## Os$_2$SiGe (#4)
r2SCAN meta-GGA results
E$_f$: -0.13 eV per atom

## SrPd$_4$Bi$_2$ (#140)
HSE06 hybrid DFT results
average DOS within approximately ±0.4 eV of the Fermi level: 0.421 states/eV per atom

## Ti$_6$Al$_2$PN (#12)
HSE06 hybrid DFT results
K$_0$: 143 GPa

## BaAg$_2$Sb$_2$ (#67), calcium replacing barium ($\mathrm{Ca_{Ba}}$), on 1 of 6 sublattice sites
rMS-RPBEl results
remark: doubtful: it includes the strain energy of another functional's geometry
substitutional energy: 0.86 eV

## HfPtAl (#190), neutral platinum vacancy ($\mathrm{V_{Pt}}$) (10-fold site), 36-atom simulation cell
r2SCAN meta-GGA results
mean outward relaxation of the nearest neighbours around the defect: -0.021 Å
largest atomic shift in the host crystal: 0.132 Å

## Cu2ZnGeS2Te2 (P1)
r2SCAN meta-GGA results
length of lattice vector a: 5.651 Å
b: 5.646 Å
unit cell dimension c: 6.882 Å
theoretical density: 5.386 g/cm³
average nearest-neighbor distance: 2.368 Å
Zn–neighbour distance averaged over the 4 closest atoms: 2.514 Å

## HfZr$_2$NbN$_4$ (110) surface (#123), thickness t = 6.7 Å
r2SCAN meta-GGA results
average DOS within approximately ±0.2 eV of the Fermi level: 0.417 states/eV per atom

## silver aluminum telluride (#122), lithium replacing aluminum ($\mathrm{Li_{Al}}$), on 1 of 8 sublattice sites
MACE-MPA-0 (machine-learned potential) results
substitutional energy: 0.01 eV

## HfZr4Se10 (C2/m)
PET-OMat-S+D3(BJ) (machine-learned potential) results
volume per atom: 24.4 Å³ per atom

## Y3Cu3Al2In (Amm2)
r2SCAN meta-GGA results
E$_f$: -0.50 eV per atom

## Cs$_2$PdTe$_2$ (010) surface (#71), thickness t = 12.3 Å
DFT-LDA results
EA: 3.44 eV

## tetradymite-type Sb2SeTe2 (R-3m), Pb substituting for Sb, 1 in 14
HSE06+D3(BJ) results
remark: doubtful: it includes the strain energy of another functional's geometry
substitutional energy: -0.17 eV

## BaGaSbF (P4/nmm), (100) surface, 9.6 Å film
HSE06 hybrid DFT results
VBM depth below vacuum: 3.59 eV

## Cu$_2$ZnAl$_2$ (#59)
r2SCAN meta-GGA results
E$_f$: -0.18 eV per atom

## Ba$_2$CdP$_2$ (100) surface (#36), thickness t = 8.9 Å
DFT (PBEsol) results
VBM depth below vacuum: 3.37 eV

## Zr$_4$FeCo$_3$ (#139)
DFT (PBEsol) results
remark: doubtful: it relaxed to a cell whose proportions differ from the given one's by over 8%
average DOS within approximately ±0.4 eV of the Fermi level: 0.901 states/eV per atom
spin polarization near the Fermi level: 8.61 %
largest on-site spin moment: 0.947 Bohr magnetons